We ran r²SCAN+U on LiMoO2 in R-3m, rhombohedral and found that its energy above hull is 0.0 meV/atom and its density is 5.51 g/cm³.
We ran r²SCAN on YScWO6 in P-31c and found that its bulk over shear modulus is 2.09, its longitudinal sound speed is 6.55 km/s, its transverse sound speed is 3.54 km/s, its mean sound speed is 3.95 km/s, its Debye temperature is 503 K and its minimum lattice thermal conductivity is 1.4 W/(m K).
We ran r²SCAN on Ir2ZnSn in I4/mmm, tetragonal and found that its permittivity at 633 nm (ε1) is -0.31 and its permittivity at 633 nm (ε2) is 13.
When Zr6AgZn5 in Immm is calculated with r²SCAN, the mean Bader charge (Zr) is 1.12 e, the mean Bader charge (Ag) is -1.26 e and the mean Bader charge (Zn) is -1.10 e.
We ran r²SCAN on MgCu4Ag in F-43m, cubic and found that its shear modulus is 46.5 GPa, its Young's modulus is 123 GPa, its Poisson ratio is 0.33, its density is 7.81 g/cm³, its hydrostatic bulk modulus is 119 GPa and its universal anisotropy index is 0.14.
We ran r²SCAN+rVV10 on Ti5S8 in Pm and found that its states at the Fermi level is 0.47 per eV per atom.
We ran r²SCAN on Sr2Pt4In3Ga in P-4m2, tetragonal and found that its absorption of a small sphere in water (400 to 700 nm) is 27 μm²/μm³ and its absorption of a small sphere in water (700 to 1350 nm) is 5.1 μm²/μm³.
When Ta4GaSiC2 in P-6m2, hexagonal is calculated with r²SCAN (remark: metallic, and in good metals electrons carry most of the heat), the bulk over shear modulus is 2.00, the longitudinal sound speed is 5.39 km/s, the transverse sound speed is 2.95 km/s, the mean sound speed is 3.29 km/s, the Debye temperature is 407 K and the minimum lattice thermal conductivity is 1.1 W/(m K).
When Co2P5O16 in P2/c, monoclinic is calculated with r²SCAN+U, the energy above hull is 58 meV/atom and the density is 3.02 g/cm³.
We ran r²SCAN+U on Sr3MnHf2O9 in P-3m1 and found that its bulk over shear modulus is 1.61, its longitudinal sound speed is 6.78 km/s, its transverse sound speed is 3.95 km/s, its mean sound speed is 4.38 km/s, its Debye temperature is 558 K and its minimum lattice thermal conductivity is 1.5 W/(m K).
When GdIrSi3 in I4mm, tetragonal is calculated with r²SCAN, the largest spin moment within a sphere is 7.04 μB.
When C13H12AgN3S2 in P-1, triclinic is calculated with r²SCAN+rVV10, the elastic constant (C44) is 3.6 GPa, the elastic constant (C55) is 8.8 GPa, the elastic constant (C66) is 4.6 GPa, the elastic constant (C14) is -0.2 GPa, the elastic constant (C15) is 6.7 GPa and the elastic constant (C16) is 1.2 GPa.
We ran r²SCAN+U+rVV10 on KCuFeBr5 in P1, triclinic and found that its formation energy is -0.93 eV/atom.
We ran r²SCAN+rVV10 on RhV3Te8 in C2/m, monoclinic and found that its volume is 25.9 Å³/atom.
We ran r²SCAN on SrPd2Ge in Pnma and found that its unscreened plasma energy of free electrons is 3.45 eV, its least unscreened plasma energy over polarisations is 2.85 eV, its lowest plasmon is 11.81 eV, its sunlight absorbed by an opaque piece is 48 %, its daylight through a 10 nm film is 28 % and its width of hyperbolic range is 0.00 eV.
When MnIn2OsO8 in Cmmm, orthorhombic is calculated with r²SCAN+U, the mean Bader charge (Mn) is 1.85 e, the mean Bader charge (In) is 2.04 e, the mean Bader charge (Os) is 2.82 e and the mean Bader charge (O) is -1.09 e.
When MnNi2Rh in P4/mmm is calculated with r²SCAN, the wavelength (dip in reflectance) is 640 nm and the reflectance (dip in reflectance) is 56 %.
We ran r²SCAN+U on Cs3KPu2Br9 in P-1 and found that its formation energy is -2.03 eV/atom.
When Ir3In7 in Im-3m, cubic is calculated with r²SCAN, the states at the Fermi level per eV per atom of its element (Ir 5d) is 0.45, the states at the Fermi level per eV per atom of its element (In 5s) is 0.068 and the states at the Fermi level per eV per atom of its element (In 5p) is 0.29.
When yttrium orthoniobate (YNbO4) in I41/amd, tetragonal is calculated with r²SCAN, the distance to the next valence band is 0.00 eV.
When Bi3InSe6 in P21/m, monoclinic is calculated with r²SCAN+rVV10, the electrons per atom (filled shells, Bi 6s) is 1.9, the band centre from the valence band top (filled shells, Bi 6s) is -10.38 eV, the electrons per atom (filled shells, Bi 6p) is 2.3, the electrons per atom (filled shells, In 5s) is 1.0, the band centre from the valence band top (filled shells, In 5s) is -6.15 eV and the electrons per atom (filled shells, In 5p) is 1.6.
We ran r²SCAN on La4Pd3Al in Pmm2, orthorhombic and found that its field gradient Vzz (Al) is 1.62 ×10²¹ V/m², its field gradient's asymmetry (Al) is 0.60, its quadrupole coupling size (Al) is 5.73 MHz and its highest NQR line (Al) is 1.62 MHz.
When MnIn2Ti2S6 in C2/m, monoclinic is calculated with r²SCAN, the band centre from the Fermi level (filled shells, Ti 3d) is -3.70 eV, the electrons per atom (filled shells, S 3p) is 4.7 and the band centre from the Fermi level (filled shells, S 3p) is -3.85 eV.
We ran r²SCAN on NaCaY(SO4)3 in R3c, rhombohedral and found that its volume is 15.4 Å³/atom.